| Formula | Space group | Case | Method | Remark | Result |
|---|---|---|---|---|---|
| triclinic AuSbS₂(001) | P1̄ | 11.9 Å thick | HSE12 | doubtful: it includes the strain energy of another functional's geometry | surface energy 0.2 J/m2 |
| tetragonal SrMgZnGa₂(100) | I4̄m2 | 6.5 Å thick | HSE12s | doubtful: it includes the strain energy of another functional's geometry | surface energy 1.0 J/m2 |
| monoclinic Ti₄Mo₃(110) | C2/m | 8.0 Å thick | HSEsol | - | density of states within about 0.2 eV of the Fermi level 0.783 states/eV per atom |
| V8Sn | I4/mmm | (101) surface, 8.6 Å film | DFT-r2SCAN | - | density of states within about 0.2 eV of the Fermi level 1.059 states/eV per atom |
| α-TiPd(100) | - | 11.3 Å thick | DFT-HSE06 | doubtful: it includes the strain energy of another functional's geometry | surface energy 1.9 J/m2 |
| Sc5Ru4Ga | P4/mmm | (110) surface, 9.1 Å film | DFT-PBEsol | - | surface energy 2.0 J/m2 |
| orthorhombic Sc₂ZrN₃ | Immm | - | DFT-PBEsol | - | elastic Debye temperature 832.8 K |
| monoclinic Bi₂SSeI₂ | Pm | nanosheet, 3 monolayers | r²SCAN+rVV10 | doubtful | ionization energy 6.1 eV |